Simulation summary

| formula | theory | remark | energy barrier for migration along [1-210] of the pair formed by Mo on a Ru site and a Ru vacancy [eV] | energy barrier for migration along [10-1-4] of the pair formed by Mo on a Ru site and a Ru vacancy [eV] |
|---|---|---|---|---|
| molybdenum diffusion along the (20-21)[1-210] symmetric tilt grain boundary in hexagonal close-packed ruthenium | r²SCAN | this method missed its lab check | 1.32 | 2.59 |